First-principles data

Formula; Symmetry; System; Theory; Antisite pair formation energy (nearby sites) [eV]
Zr₃SiC; Cmcm; paired Si-on-Zr and Zr-on-Si antisites, charge: 0; r2SCAN; 5.01